Calculated properties

Crystal & Symmetry & Functional & E_f [eV atom⁻¹] \\
\hline
Cu2AuGa & Pmmn & DFT-r2SCAN & -0.12 \\
HfTa2Rh5 & Pbam & DFT-r2SCAN & -0.65 \\
hexagonal MgAlB₄ & P6/mmm, #191 & DFT-r2SCAN & -0.18 \\
orthorhombic Tb₆Ni₂Sn & Immm, #71 & DFT-r2SCAN & -0.42 \\
tetragonal Li₂Cu₂TiS₄ & I-42m, #121 & DFT-r2SCAN & -1.16 \\
orthorhombic BaCo(PO₄)F & P2₁2₁2₁, #19 & r2SCAN+U & -2.80 \\
monoclinic TlNpBr₅ & C2/c, #15 & r2SCAN+rVV10 & -1.41 \\
trigonal CsPbTbCl₆ & P312, #149 & r2SCAN+rVV10 & -2.20 \\